{"compound": "monoclinic PbLaO2F", "space_group": "P21/m, No. 11", "method": "GGA-PBEsol", "remark": "without LO-TO splitting", "maximum zone-center phonon frequency (no LO-TO splitting) [1/cm]": 476}
{"compound": "monoclinic MgCu2SnTe3Se", "space_group": "Cm, No. 8", "method": "PET-OMat-S (machine-learned potential)", "remark": "without LO-TO splitting", "maximum zone-center phonon frequency (no LO-TO splitting) [1/cm]": 266}
{"compound": "Cd4SnS5", "space_group": "Imm2", "method": "GGA-PBEsol", "remark": "without LO-TO splitting", "maximum zone-center phonon frequency (no LO-TO splitting) [1/cm]": 285}
{"compound": "monoclinic SrAsH", "space_group": "P21/m, No. 11", "method": "PBEsol+D3", "remark": "without LO-TO splitting", "maximum zone-center phonon frequency (no LO-TO splitting) [1/cm]": 1825}
{"compound": "orthorhombic SbNS2Cl6", "space_group": "Immm, No. 71", "system": "under 2 GPa", "method": "PET-OMat-S+D3(BJ) (machine-learned potential)", "remark": "without LO-TO splitting", "maximum zone-center phonon frequency (no LO-TO splitting) [1/cm]": 1505}
{"compound": "Si2STeSe2", "space_group": "Cm", "method": "r²SCAN+D3(BJ)", "remark": "without LO-TO splitting", "maximum zone-center phonon frequency (no LO-TO splitting) [1/cm]": 547}
{"compound": "triclinic Cs3LuBrCl5", "space_group": "P1, No. 1", "method": "r²SCAN", "remark": "without LO-TO splitting", "maximum zone-center phonon frequency (no LO-TO splitting) [1/cm]": 266}
{"compound": "tetragonal Al2GeTe", "space_group": "I-42d, No. 122", "method": "DFT-LDA", "remark": "without LO-TO splitting", "maximum zone-center phonon frequency (no LO-TO splitting) [1/cm]": 389}
{"compound": "tetragonal Sn4PbSe5", "space_group": "I4/m, No. 87", "method": "MACE-MPA-0 (machine-learned potential)", "remark": "without LO-TO splitting", "maximum zone-center phonon frequency (no LO-TO splitting) [1/cm]": 132}
{"compound": "NbP2", "space_group": "C2/m", "system": "+1% biaxial strain in the (001) plane", "method": "GGA-PBEsol", "remark": "without LO-TO splitting", "maximum zone-center phonon frequency (no LO-TO splitting) [1/cm]": 431}
{"compound": "MnCuAl2", "space_group": "P4/mmm", "method": "r²SCAN", "remark": "without LO-TO splitting", "maximum zone-center phonon frequency (no LO-TO splitting) [1/cm]": 371}
{"compound": "3R-niobium(IV) selenide", "system": "under biaxial strain of +1% in the (0001) plane", "method": "r²SCAN+D3(BJ)", "remark": "without LO-TO splitting", "maximum zone-center phonon frequency (no LO-TO splitting) [1/cm]": 279}